{"compound": "MnFeNi2", "space_group": "Imm2", "system": "under biaxial strain of +1% in the (100) plane", "method": "PBEsol", "lattice constant a [Å]": 3.453, "lattice constant b [Å]": 3.522, "lattice constant c [Å]": 7.065, "density [g/cm³]": 8.819, "mean distance to the nearest neighbour [Å]": 2.453, "shortest distance from Mn to its first shell of neighbours [Å]": 2.440}
{"compound": "C49 TiSi2", "system": "(010) biaxial strain, ε_∥ = +1.5%, ε_⊥ = 0", "method": "PBE", "mean distance to the nearest neighbour [Å]": 2.534, "shortest distance from Si to its first shell of neighbours [Å]": 2.420, "longest distance from Si to its first shell of neighbours [Å]": 2.840}